Computed values

| Crystal | Space group | Theory | Result |
|---|---|---|---|
| Zn8Hf3Sc | P3m1 | r²SCAN | main component V_zz of the EFG tensor at Sc -0.15 ×10²¹ V/m²; scandium electric field gradient (EFG) asymmetry parameter 0.00; unsigned quadrupole coupling constant (QCC) of Sc 0.821 MHz; maximum scandium nuclear quadrupole resonance (NQR) frequency 0.176 MHz |
| GdLiP2S6 | P-1 | r²SCAN | main component V_zz of the EFG tensor at Li -0.12 ×10²¹ V/m²; lithium electric field gradient (EFG) asymmetry parameter 0.86; unsigned quadrupole coupling constant (QCC) of Li 0.116 MHz; maximum lithium nuclear quadrupole resonance (NQR) frequency 0.065 MHz; main component V_zz of the EFG tensor at Gd -8.22 ×10²¹ V/m²; gadolinium electric field gradient (EFG) asymmetry parameter 0.62 |
| ScZnAgCl6 | P-31c | r²SCAN | main component V_zz of the EFG tensor at Sc 0.37 ×10²¹ V/m²; scandium electric field gradient (EFG) asymmetry parameter 0.00; unsigned quadrupole coupling constant (QCC) of Sc 1.97 MHz; maximum scandium nuclear quadrupole resonance (NQR) frequency 0.421 MHz; main component V_zz of the EFG tensor at Cl -8.51 ×10²¹ V/m²; chlorine electric field gradient (EFG) asymmetry parameter 0.36 |
| Bi2Pd7Se2 | C2/m | r²SCAN | main component V_zz of the EFG tensor at Bi -44.9 ×10²¹ V/m²; bismuth electric field gradient (EFG) asymmetry parameter 0.03; unsigned quadrupole coupling constant (QCC) of Bi 458 MHz; maximum bismuth nuclear quadrupole resonance (NQR) frequency 76.3 MHz; main component V_zz of the EFG tensor at Se -18.2 ×10²¹ V/m²; selenium electric field gradient (EFG) asymmetry parameter 0.32 |
| VNbB | I4/mmm | r²SCAN | main component V_zz of the EFG tensor at Nb -3.92 ×10²¹ V/m²; niobium electric field gradient (EFG) asymmetry parameter 0.00; unsigned quadrupole coupling constant (QCC) of Nb 30.3 MHz; maximum niobium nuclear quadrupole resonance (NQR) frequency 5.05 MHz; main component V_zz of the EFG tensor at V -3.04 ×10²¹ V/m²; vanadium electric field gradient (EFG) asymmetry parameter 0.66 |
| MoRb2O2S2 | C2/c | r2SCAN+rVV10 | main component V_zz of the EFG tensor at S 3.38 ×10²¹ V/m²; sulfur electric field gradient (EFG) asymmetry parameter 0.69; unsigned quadrupole coupling constant (QCC) of S 5.67 MHz; maximum sulfur nuclear quadrupole resonance (NQR) frequency 3.05 MHz |
| InMgY2N | P4/mmm | r²SCAN | main component V_zz of the EFG tensor at In -2.99 ×10²¹ V/m²; indium electric field gradient (EFG) asymmetry parameter 0.00; unsigned quadrupole coupling constant (QCC) of In 55.8 MHz; maximum indium nuclear quadrupole resonance (NQR) frequency 9.30 MHz; main component V_zz of the EFG tensor at N 2.81 ×10²¹ V/m²; nitrogen electric field gradient (EFG) asymmetry parameter 0.00 |
| Zn11CuCa | C2/m | r²SCAN | main component V_zz of the EFG tensor at Ca -0.50 ×10²¹ V/m²; calcium electric field gradient (EFG) asymmetry parameter 0.71; unsigned quadrupole coupling constant (QCC) of Ca 0.491 MHz; maximum calcium nuclear quadrupole resonance (NQR) frequency 0.100 MHz; main component V_zz of the EFG tensor at Cu -0.44 ×10²¹ V/m²; copper electric field gradient (EFG) asymmetry parameter 0.49 |
| Zn3PtSc3Si2 | P-62m | r²SCAN | main component V_zz of the EFG tensor at Sc 1.29 ×10²¹ V/m²; scandium electric field gradient (EFG) asymmetry parameter 0.08; unsigned quadrupole coupling constant (QCC) of Sc 6.89 MHz; maximum scandium nuclear quadrupole resonance (NQR) frequency 1.47 MHz; main component V_zz of the EFG tensor at Zn -3.66 ×10²¹ V/m²; zinc electric field gradient (EFG) asymmetry parameter 0.64 |
| SrCu4Si2 | Cmmm | r²SCAN | main component V_zz of the EFG tensor at Sr 0.49 ×10²¹ V/m²; strontium electric field gradient (EFG) asymmetry parameter 0.10; unsigned quadrupole coupling constant (QCC) of Sr 3.59 MHz; maximum strontium nuclear quadrupole resonance (NQR) frequency 0.598 MHz; main component V_zz of the EFG tensor at Si 3.30 ×10²¹ V/m²; silicon electric field gradient (EFG) asymmetry parameter 0.01 |
| Pt5CaAs | P4/mmm | r²SCAN | main component V_zz of the EFG tensor at Ca -0.20 ×10²¹ V/m²; calcium electric field gradient (EFG) asymmetry parameter 0.00; unsigned quadrupole coupling constant (QCC) of Ca 0.201 MHz; maximum calcium nuclear quadrupole resonance (NQR) frequency 0.043 MHz; main component V_zz of the EFG tensor at As 3.89 ×10²¹ V/m²; arsenic electric field gradient (EFG) asymmetry parameter 0.00 |
| Ca2Mg6In3 | P-62m | r²SCAN | main component V_zz of the EFG tensor at Ca -0.08 ×10²¹ V/m²; calcium electric field gradient (EFG) asymmetry parameter 0.00; unsigned quadrupole coupling constant (QCC) of Ca 0.080 MHz; maximum calcium nuclear quadrupole resonance (NQR) frequency 0.017 MHz; main component V_zz of the EFG tensor at In 6.26 ×10²¹ V/m²; indium electric field gradient (EFG) asymmetry parameter 0.39 |
| CoMgSb | R-3m | r²SCAN | main component V_zz of the EFG tensor at Mg -0.18 ×10²¹ V/m²; magnesium electric field gradient (EFG) asymmetry parameter 0.16; unsigned quadrupole coupling constant (QCC) of Mg 0.863 MHz; maximum magnesium nuclear quadrupole resonance (NQR) frequency 0.257 MHz; main component V_zz of the EFG tensor at Co 0.59 ×10²¹ V/m²; cobalt electric field gradient (EFG) asymmetry parameter 0.29 |
| olivine-type HoNaGeO4 | - | r²SCAN | main component V_zz of the EFG tensor at Na 1.28 ×10²¹ V/m²; sodium electric field gradient (EFG) asymmetry parameter 0.41; unsigned quadrupole coupling constant (QCC) of Na 3.22 MHz; maximum sodium nuclear quadrupole resonance (NQR) frequency 1.65 MHz; main component V_zz of the EFG tensor at Ge 6.15 ×10²¹ V/m²; germanium electric field gradient (EFG) asymmetry parameter 0.95 |
| Fe2Cu2Sr3O5Se2 | I4/mmm | r²SCAN | main component V_zz of the EFG tensor at Cu -0.45 ×10²¹ V/m²; copper electric field gradient (EFG) asymmetry parameter 0.01; unsigned quadrupole coupling constant (QCC) of Cu 2.38 MHz; maximum copper nuclear quadrupole resonance (NQR) frequency 1.19 MHz; main component V_zz of the EFG tensor at Fe 5.00 ×10²¹ V/m²; iron electric field gradient (EFG) asymmetry parameter 0.00 |
| Al2Mn2Ca4O11 | Fmmm | r2SCAN+U | main component V_zz of the EFG tensor at Mn 1.09 ×10²¹ V/m²; manganese electric field gradient (EFG) asymmetry parameter 0.12; unsigned quadrupole coupling constant (QCC) of Mn 8.72 MHz; maximum manganese nuclear quadrupole resonance (NQR) frequency 2.61 MHz |
| AuNiZr4 | P4/mcc | r²SCAN | main component V_zz of the EFG tensor at Zr 6.18 ×10²¹ V/m²; zirconium electric field gradient (EFG) asymmetry parameter 0.70; unsigned quadrupole coupling constant (QCC) of Zr 26.3 MHz; maximum zirconium nuclear quadrupole resonance (NQR) frequency 7.31 MHz; main component V_zz of the EFG tensor at Ni 2.18 ×10²¹ V/m²; nickel electric field gradient (EFG) asymmetry parameter 0.00 |
| Ga2RhSr6 | P-62m | r²SCAN | main component V_zz of the EFG tensor at Rh 3.98 ×10²¹ V/m²; rhodium electric field gradient (EFG) asymmetry parameter 0.00; main component V_zz of the EFG tensor at Ga 8.89 ×10²¹ V/m²; gallium electric field gradient (EFG) asymmetry parameter 0.00; unsigned quadrupole coupling constant (QCC) of Ga 36.8 MHz; maximum gallium nuclear quadrupole resonance (NQR) frequency 18.4 MHz |
| RuOF2 | P21/c | r²SCAN | main component V_zz of the EFG tensor at Ru 10.3 ×10²¹ V/m²; ruthenium electric field gradient (EFG) asymmetry parameter 0.68; unsigned quadrupole coupling constant (QCC) of Ru 115 MHz; maximum ruthenium nuclear quadrupole resonance (NQR) frequency 31.9 MHz; main component V_zz of the EFG tensor at O 6.47 ×10²¹ V/m²; oxygen electric field gradient (EFG) asymmetry parameter 0.54 |
| Al4AgCa2Si3 | P-4m2 | r²SCAN | main component V_zz of the EFG tensor at Ca -0.75 ×10²¹ V/m²; calcium electric field gradient (EFG) asymmetry parameter 0.95; unsigned quadrupole coupling constant (QCC) of Ca 0.741 MHz; maximum calcium nuclear quadrupole resonance (NQR) frequency 0.143 MHz; main component V_zz of the EFG tensor at Ag -9.74 ×10²¹ V/m²; silver electric field gradient (EFG) asymmetry parameter 0.00 |
| PbUHfS6 | P-31c | r2SCAN+rVV10 | main component V_zz of the EFG tensor at S 2.74 ×10²¹ V/m²; sulfur electric field gradient (EFG) asymmetry parameter 0.36; unsigned quadrupole coupling constant (QCC) of S 4.59 MHz; maximum sulfur nuclear quadrupole resonance (NQR) frequency 2.34 MHz |
| Ir6ZrY5 | Cmmm | r²SCAN | main component V_zz of the EFG tensor at Zr -2.13 ×10²¹ V/m²; zirconium electric field gradient (EFG) asymmetry parameter 0.08; unsigned quadrupole coupling constant (QCC) of Zr 9.05 MHz; maximum zirconium nuclear quadrupole resonance (NQR) frequency 2.71 MHz |
| Ta10Ga6C | P-31m | r²SCAN | main component V_zz of the EFG tensor at Ga -6.99 ×10²¹ V/m²; gallium electric field gradient (EFG) asymmetry parameter 0.88; unsigned quadrupole coupling constant (QCC) of Ga 28.9 MHz; maximum gallium nuclear quadrupole resonance (NQR) frequency 16.2 MHz; main component V_zz of the EFG tensor at C -0.13 ×10²¹ V/m²; carbon electric field gradient (EFG) asymmetry parameter 0.00 |
| Sn6Au2Pt | P-31m | r²SCAN | main component V_zz of the EFG tensor at Sn -11.9 ×10²¹ V/m²; tin electric field gradient (EFG) asymmetry parameter 0.44 |